[HISS] an O vacancy with added 2 H near the interface of amorphous La2O3 on amorphous SiO2, 1.8 Å into the amorphous La2O3 from interface 1 (remark: one site in one model; a metastable level in HSE06; the passivant doesn't stay bonded at the defect; includes a wider rearrangement of the stack; its depth differs with its charge; the same calculation in HSE06 missed its lab check): Fermi level above the amorphous La₂O₃ VBM at which charge states +3 and +2 have equal formation energy = 2.10 eV
[HISS] O vacancy in the vicinity of the a-HfO₂/a-La₂O₃ interface, 5.7 Å from interface 1 in a-La₂O₃, coordinated by 4 La (remark: one site in one model; a metastable level in HSE06; the glass itself may hold the carrier; the defect moves or rebonds away from this site; a nearby site is lower; a lower state of another sort isn't counted; not converged with the cell's size; a lower structure may be missing; the same calculation in HSE06 missed its lab check): Fermi level above the amorphous La₂O₃ VBM at which charge states +2 and +1 have equal formation energy = 4.74 eV